First-principles data

GGA-PBEsol gives Hf on the Ti site (site 1 of 2) in MnNiTi2O6 (R3, no. 146) (1-in-8 replacement) (remark: not the ground state) an a of 5.077 Å, a cell length c of 13.85 Å, a doped-site bond distance d_avg, averaged over the 6 nearest neighbours of 2.073 Å and a change in cell volume per atom of 1.436 %.
LDA gives Cs2AgGaCl6 (P-3m1, no. 164) a wavenumber of the lowest-lying optical phonon at the Brillouin zone centre (negative if imaginary) of 38.68 cm⁻¹.